Computed values

| Formula | Symmetry | System | Method | Result |
|---|---|---|---|---|
| CuYO3 | No. 62 | temperature: 300 | Boltzmann equation in PET-MAD, on a structure that the potential relaxed and DFT didn't | κ_C/(κ_P + κ_C) at 300 K (phonon BTE, ML potential) 3.44 %; fractional four-phonon scattering rate Γ_4/Γ_tot of heat-carrying phonons at 300 K from the Boltzmann transport equation (BTE) using an ML interatomic potential 5.3 %; phonon mean-free-path at a normalised accumulated thermal conductivity of 0.5 at 300 K (Peierls–Boltzmann equation, ML interatomic potential) 22.7 nm; MLIP lattice thermal conductivity in the a direction at 300 K from the phonon BTE 5.81 W/mK; κ_L along b at 300 K (BTE, MLIP) 12.81 W/mK; κ_ph ∥ c (300 K, BTE, ML potential) 7.59 W/mK |
| rock-salt CsH | No. 225 | - | r²SCAN with independent particles and HSE06's gap, at 589 nm | Δn at 589 nm (for hν < direct E_g) 0.000; index of refraction at λ = 589 nm (if hν is below the direct bandgap) 1.74 |
| TiCdK2Se4 | No. 121 | - | r²SCANh | net spin moment 0.0 Bohr magnetons per atom |
| BiCeNSe2 | No. 129 | - | DFT-r2SCAN | atomic volume 24 Å³ per atom |
| Sn2Ag3Cu3 | No. 187 | - | DFT-r2SCAN | modulus of rigidity 33 GPa; Young's modulus E 90 GPa |
| TlCuO | P212121 | - | r²SCAN+U | net spin moment 0.0 Bohr magnetons per atom |
| CaLaY2Te4 | P4/mmm | - | r²SCAN+rVV10 | compression modulus 59 GPa |
| InSbSe | No. 6 | - | r²SCAN+rVV10 with the gap of HSE06, with independent particles | maximum refractive index over all polarization directions at a wavelength of 1550 nm 3.04 |